Computed values

polar orthorhombic HfO₂ [Pca2₁, No. 29], Hf vacancy (V_Hf), spin-1/2 center with charge -3 and roughly C1 symmetry
functional: DD-PBE0 on HSE06 geometries
remark: this charge is never the stable one; the electron may be partly the host's own
net spin on all the Hf atoms: -0.02 electrons
net spin on all the O atoms: 1.02 electrons